Computed values

* MoPd3 in R-3m, #166: r2SCAN meta-GGA lattice parameter a 2.765 Å, c 27.14 Å, density ρ 11.51 g/cc, average nearest-neighbor distance ⟨dNN⟩ 2.735 Å, shortest interatomic distance 2.725 Å
* Ti4NbRu5(110) surface in P4/mmm, #123, slab thickness = 4.3 Å: r2SCAN+SOC (remark: doubtful: it includes the strain energy of another functional's geometry) specific surface energy 2.5 J m⁻²
* Nb4GeSe8 in P-1, #2: r2SCAN meta-GGA mean density of states in a window of roughly ±0.4 eV centred on EF 0.491 states/eV per atom
* Ti4CuGaN2 in P-6m2, #187: DFT (PBEsol) volume per atom 12 A^3/atom
* CoO8Cl2 in R-3, #148, free-standing 2D crystal, layer number N = 1: r2SCAN+rVV10 directionally averaged hole effective mass (harmonic mean) 4.887 mₑ, highest spin magnetic moment among all atomic sites 2.659 Bohr magnetons
* Ba2MnB2O6(010) surface in C2/m, #12, slab thickness = 8.0 Å: DFT (PBEsol) (remark: not the ground state) valence band maximum below the vacuum level 3.8 eV
* Ni4CuAl3(110) surface in P4/mmm, #123, slab thickness = 10.2 Å: mBEEF work function Φ 4.9 eV
* V4N3 in I4/mmm, #139: DFT (PBEsol) mean density of states in a window of roughly ±0.2 eV centred on EF 0.655 states/eV per atom
* AuAgIn in I4mm, #107: HISS (remark: doubtful) mean Fermi speed 16.39 10⁵ m/s
* ordered CdSe0.75Te0.25 in Amm2, #38, v_Cd (q = 0) center (next to 4 Se), 32 atoms per supercell, pure elements as reference: r2SCAN+D4 (remark: doubtful: it includes the strain energy of another functional's geometry) formation energy E_f 3.7 eV
* Ta2MoCo8Ni in P3m1, neutral Co vacancy (next to 12 Co, 3 Mo and 1 Ta), 36-atom cell, from the pure elements: HSE06 hybrid DFT (remark: doubtful: it includes the strain energy of another functional's geometry) formation energy E_f 2.9 eV
* V3RuTe6 in R-3, #148: HSE06 hybrid DFT (remark: not the ground state; doubtful: the cell and its end members may not have kept one structure) formation energy referenced to the R-3 phases of Ru2Te3 and V2Te3 20.04 meV atom⁻¹
* BaPd2InAl(100) surface in P4/nmm, #129, slab thickness = 6.8 Å: WC calculated energy gap 0.0 eV
* ordered GeS0.5Te0.5 in R3m, #160, v_S (q = 0) center, 28 atoms per supercell, pure elements as reference: DFT (PBEsol) (remark: doubtful) formation energy E_f 2.3 eV
* SrZn2InGa(100) surface in I4mm, #107, slab thickness = 4.4 Å: r2SCAN meta-GGA work function Φ 3.5 eV
* CoNiAs in Pnma, #62, As_Co (q = 0) center, 24 atoms per supercell, pure elements as reference: DFT (PBEsol) formation energy E_f 3.0 eV